ωB97M-V//PBE0-D3(BJ) run on gas-phase reaction Ga(acac) + H2O → Ga(OH) + Hacac, acac: acetylacetonato (remark: not checked against measurements) finished: reaction enthalpy ΔHr at T = 298 K = 52.7 kJ/mol, Gibbs free energy change of the reaction at 298 K and 1 bar = 44 kJ/mol, Gibbs free energy change of the reaction at 500 K and 1 bar = 38 kJ/mol, Gibbs free energy change of the reaction at 700 K and 1 bar = 33 kJ/mol
CCSD(T)//PBE0-D3(BJ) run on gas-phase reaction Al(N(CH3)2)2(EtCp) → Al(cyclo[C(CH2)CHCHCHCH])(N(CH3)2)2 + CH3 (remark: not checked against measurements) finished: reaction enthalpy ΔrH at T = 298 K = 319.3 kJ/mol
ωB97M-V//PBE0-D3(BJ) run on gas-phase reaction Zr(MeCp)2Me(OMe) + H2O → Zr(MeCp)2Me(OH) + MeOH (remark: not checked against measurements) finished: reaction enthalpy ΔHr at T = 298 K = 11.3 kJ/mol, Gibbs free energy change of the reaction at 298 K and 1 bar = 7 kJ/mol, Gibbs free energy change of the reaction at 500 K and 1 bar = 3 kJ/mol, Gibbs free energy change of the reaction at 700 K and 1 bar = -3 kJ/mol
r2SCAN-D4//PBE0-D3(BJ) run on the gas-phase reaction Mg(NEtMe)2 + H2O → Mg(NEtMe)(OH) + HNEtMe (remark: not checked against measurements) finished: reaction enthalpy ΔHr at T = 298 K = -60.7 kJ/mol
PW6B95-D3(BJ)//ωB97X-D3(BJ) run on gas-phase abstraction Rh(Me-amd)(CO)2 + H → Rh(CH3NC(CH2)NCH3)(CO)2 + H2, Me-amd: N,N'-dimethylacetamidinate (remark: the same calculation in ωB97M-V missed its lab check on transition metals' reaction enthalpies) finished: enthalpy change of the reaction at 298 K = -34.6 kJ/mol
CCSD(T)//PBE0-D3(BJ) run on the gas-phase reaction IrF5 + SiH4 → IrHF4 + SiH3F (remark: not checked against measurements; spin-orbit coupling is treated only roughly; a ground state's spin is unsure) finished: reaction enthalpy ΔHr at T = 298 K = -291.2 kJ/mol
ωB97M-V//ωB97X-D3(BJ) run on the gas-phase silylation Ta(CH3)3Cl2 + Si2H6 → Ta(SiH3)(CH3)3Cl + SiH3Cl (remark: not checked against measurements) finished: enthalpy change of the reaction at 298 K = 84.4 kJ/mol, Gibbs free energy change for the reaction at 100 °C and 1 bar = 83.6 kJ/mol, Gibbs free energy change for the reaction at 200 °C and 1 bar = 82.6 kJ/mol, Gibbs free energy change for the reaction at 300 °C and 1 bar = 81.4 kJ/mol, Gibbs free energy change for the reaction at 400 °C and 1 bar = 80.1 kJ/mol
PBE0-D3(BJ) run on the gas-phase reaction SiBrI3 → SiBrI2 + I finished: reaction enthalpy ΔrH at T = 298 K = 267.7 kJ/mol, entropy change of the reaction at 298 K and 1 bar = 151 J/(mol K)
CCSD(T)//ωB97X-D3(BJ) run on gas-phase reaction SiCl(CH3)3 + CH3OH → SiCl(CH3)2(OCH3) + CH4 finished: enthalpy change of the reaction at 298 K = -112.8 kJ/mol
ωB97M-V//PBE0-D3(BJ) run on the gas-phase reaction GaH2Br → GaH + HBr (remark: not checked against measurements) finished: reaction enthalpy ΔHr at T = 298 K = 186.4 kJ/mol, Gibbs free energy change of the reaction at 298 K and 1 bar = 150 kJ/mol, Gibbs free energy change of the reaction at 500 K and 1 bar = 125 kJ/mol, Gibbs free energy change of the reaction at 700 K and 1 bar = 101 kJ/mol
r2SCAN-D4//ωB97X-D3(BJ) run on vapor-phase conversion of Ru(CH2CHCH2)2 into RuH(CH2CHCH2)2(SiHCl2) via SiH2Cl2 oxidative addition (remark: the same calculation in ωB97M-V missed its lab check on transition metals' reaction enthalpies) finished: enthalpy change of the reaction at 298 K = -189.1 kJ/mol
optB88-vdW//PBE0-D3(BJ) run on the gas-phase reaction SiH3N(C(CH3)(NCH3))(CH3) → HMe-amd + SiH2, HMe-amd: N,N'-dimethylacetamidine (remark: not checked against measurements) finished: reaction enthalpy ΔrH at T = 298 K = 270.3 kJ/mol
ωB97M-V//PBE0-D3(BJ) run on gas-phase reaction Al(CH3CH(CH2)CH3)2(hfac) → Al(CH3CH(CH2)CH3)(hfac)(CH3) + CH3CHCH2, hfac: hexafluoroacetylacetonate (remark: not checked against measurements) finished: reaction enthalpy ΔrH at T = 298 K = 79.5 kJ/mol
ωB97M-V//PBE0-D3(BJ) run on the gas-phase reaction InH2(NHMe) → InH3 + HN=CH2 (remark: not checked against measurements) finished: reaction enthalpy ΔHr at T = 298 K = 122.4 kJ/mol, Gibbs free energy change of the reaction at 298 K and 1 bar = 81 kJ/mol, Gibbs free energy change of the reaction at 500 K and 1 bar = 53 kJ/mol, Gibbs free energy change of the reaction at 700 K and 1 bar = 26 kJ/mol
PBE0-D3(BJ) run on gas-phase reaction Co(iPr-amd)2 + H2 → CoH(iPr-amd) + HiPr-amd, iPr-amd: N,N'-diisopropylacetamidinato (remark: not checked against measurements) finished: reaction enthalpy ΔHr at T = 298 K = 133.0 kJ/mol, ΔrS(298 K, 1 bar) = 88 J/(mol K)
optB88-vdW//PBE0-D3(BJ) run on gas-phase reaction HN(CH3)2 → CH3NCH2 + H2 (remark: not checked against measurements) finished: reaction enthalpy ΔrH at T = 298 K = 82.4 kJ/mol